Fe₂AlSi in P4/mmm, #123, -3.6% biaxial strain in the (100) plane; DFT (LDA); electronic density of states near the Fermi level (within about 0.2 eV) 0.745 states/eV per atom; mean Fermi velocity ⟨v_F⟩ 3.111 10⁵ m/s; energy relative to the unstrained structure 38.02 meV atom⁻¹; half-trace of the in-plane stress tensor (compression negative) -17.16 GPa
BaY₂Si₆ in R3̄m, #166; DFT-PBEsol (remark: doubtful); electronic density of states near the Fermi level (within about 0.2 eV) 0.518 states/eV per atom
Al₄PNSb₂ in P4̄m2, #115; DFT (LDA); electronic density of states near the Fermi level (within about 0.2 eV) 0.103 states/eV per atom; polycrystalline shear modulus in the Voigt-Reuss-Hill approximation 35.19 GPa; Young's modulus (Voigt–Reuss–Hill average) 91.74 GPa; elastic modulus C11 127.0 GPa; elastic modulus C12 57.10 GPa; elastic modulus C13 59.38 GPa
GaZn5 in P-6m2; DFT-r2SCAN; electronic density of states near the Fermi level (within about 0.2 eV) 0.202 states/eV per atom; ħω_p (directional average) 8.315 eV; ω_p (basal plane) 7.904 eV; ω_p ∥ c 9.082 eV; orientationally averaged ρλ figure of merit 10.36 10⁻¹⁶ Ω m²; basal-plane resistivity scaling figure of merit (ρ_0λ) 10.68 10⁻¹⁶ Ω m²
Sr₂RuGa in R3m, #160; rev-vdW-DF2; electronic density of states near the Fermi level (within about 0.2 eV) 0.837 states/eV per atom; mean Fermi velocity ⟨v_F⟩ 3.548 10⁵ m/s
Ag₂CuIn in I4/mmm, #139; DFT (LDA); electronic density of states near the Fermi level (within about 0.2 eV) 0.308 states/eV per atom
ScPt₆Cu in P4/mmm, #123; BEEF-vdW; electronic density of states near the Fermi level (within about 0.2 eV) 1.002 states/eV per atom
RhCuAl₄ in R3̄m, #166; DFT (LDA); electronic density of states near the Fermi level (within about 0.2 eV) 0.352 states/eV per atom
V₄GaC₂P in P6̄m2, #187; r²SCAN+D3(BJ)-ATM; electronic density of states near the Fermi level (within about 0.2 eV) 0.492 states/eV per atom
Pt₆Zn₂N in P4/mmm, #123, on the lattice of Ni6Zn2N; vdW-DF; electronic density of states near the Fermi level (within about 0.2 eV) 0.314 states/eV per atom
YCo2Ge2 in I4/mmm, +3% biaxial strain in the (001) plane; DFT-HSE06; electronic density of states near the Fermi level (within about 0.2 eV) 0.259 states/eV per atom; energy relative to the unstrained structure 23.09 meV atom⁻¹; half-trace of the in-plane stress tensor (compression negative) 7.737 GPa
NbAgCu4 in F-43m; optPBE-vdW; electronic density of states near the Fermi level (within about 0.2 eV) 0.557 states/eV per atom
TiTaS3Se in P3m1; DFT (LDA); electronic density of states near the Fermi level (within about 0.2 eV) 0.434 states/eV per atom
Zn₄Cu in I4/mmm, #139; DFT-PBEsol; electronic density of states near the Fermi level (within about 0.2 eV) 0.265 states/eV per atom
W₂MoC₂Si in Cm, #8; DFT (LDA); electronic density of states near the Fermi level (within about 0.2 eV) 0.252 states/eV per atom
ordered Pd₂In₀.₅Ga₀.₅Al₂ in C2/m, #12, at 3 GPa; optB88-vdW; electronic density of states near the Fermi level (within about 0.2 eV) 0.251 states/eV per atom
CaMgAg in I4mm, #107; DFT (LDA) (remark: doubtful); electronic density of states near the Fermi level (within about 0.2 eV) 0.510 states/eV per atom
Pt₂Cu₅Ni in I4/mmm, #139, -1% biaxial strain in the (100) plane; r²SCAN+SOC (remark: doubtful: the average over energy may be far from the value at the Fermi level itself, and can even change the other way); electronic density of states near the Fermi level (within about 0.2 eV) 0.706 states/eV per atom
CuPd in P6̄m2, #187; DFT-HSE06; electronic density of states near the Fermi level (within about 0.2 eV) 0.314 states/eV per atom; mean Fermi velocity ⟨v_F⟩ 9.787 10⁵ m/s
CaPdAuGa₂ in I4̄m2, #119; DFT (LDA); electronic density of states near the Fermi level (within about 0.2 eV) 0.472 states/eV per atom
MoNi₂ in P6/mmm, #191; DFT-r2SCAN; electronic density of states near the Fermi level (within about 0.2 eV) 0.829 states/eV per atom; mean Fermi velocity ⟨v_F⟩ 4.203 10⁵ m/s; polycrystalline shear modulus in the Voigt-Reuss-Hill approximation 98.94 GPa; Young's modulus (Voigt–Reuss–Hill average) 262.9 GPa; elastic modulus C11 422.6 GPa; elastic modulus C12 205.8 GPa
Pt₃TeSSe₄ in P3m1, #156, +2% biaxial strain in the (0001) plane, other dimensions held; rVV10; electronic density of states near the Fermi level (within about 0.2 eV) 0.340 states/eV per atom; energy relative to the unstrained structure 11.04 meV atom⁻¹; half-trace of the in-plane stress tensor (compression negative) 3.813 GPa
V₂MoFe in Fm3̄m, #225; DFT-HSE06; electronic density of states near the Fermi level (within about 0.2 eV) 0.250 states/eV per atom; polycrystalline shear modulus in the Voigt-Reuss-Hill approximation 132.7 GPa; Young's modulus (Voigt–Reuss–Hill average) 338.1 GPa; elastic modulus C11 502.0 GPa; elastic modulus C12 122.3 GPa; elastic modulus C44 104.1 GPa
Y₃ScC₂Te₂ in P3m1, #156, on the lattice of Y3ScC2Se2; optB88-vdW; electronic density of states near the Fermi level (within about 0.2 eV) 0.154 states/eV per atom
TiCuB in Cmcm, #63, -0.75% biaxial strain in the (001) plane; DFT-PBEsol; electronic density of states near the Fermi level (within about 0.2 eV) 0.346 states/eV per atom; energy relative to the unstrained structure 1.498 meV atom⁻¹; half-trace of the in-plane stress tensor (compression negative) -2.995 GPa
ordered Sr₀.₅Ca₀.₅N₂ in C2, #5, +1% uniaxial strain along [010]; LAK; electronic density of states near the Fermi level (within about 0.2 eV) 0.438 states/eV per atom
Zr4AgGa in I422; DFT-r2SCAN; electronic density of states near the Fermi level (within about 0.2 eV) 1.039 states/eV per atom; ħω_p (directional average) 2.497 eV; ω_p (basal plane) 2.029 eV; ω_p ∥ c 3.237 eV; orientationally averaged ρλ figure of merit 21.15 10⁻¹⁶ Ω m²; basal-plane resistivity scaling figure of merit (ρ_0λ) 26.24 10⁻¹⁶ Ω m²
LuAuSi in P6₃/mmc, #194, on the lattice of LaAuSi; TM; electronic density of states near the Fermi level (within about 0.2 eV) 0.434 states/eV per atom
NbW₃ in Immm, #71, at 6 GPa; HISS; electronic density of states near the Fermi level (within about 0.2 eV) 0.288 states/eV per atom; mean Fermi velocity ⟨v_F⟩ 9.153 10⁵ m/s
L12 Cu₃Al; HSE12s; electronic density of states near the Fermi level (within about 0.2 eV) 0.225 states/eV per atom; mean Fermi velocity ⟨v_F⟩ 14.03 10⁵ m/s
Sr₂Zn₃ in P3̄m1, #164; HSEsol+SOC; electronic density of states near the Fermi level (within about 0.2 eV) 0.537 states/eV per atom
Cu3Au-type VIr₃; DFT (LDA); electronic density of states near the Fermi level (within about 0.2 eV) 0.567 states/eV per atom; mean Fermi velocity ⟨v_F⟩ 4.679 10⁵ m/s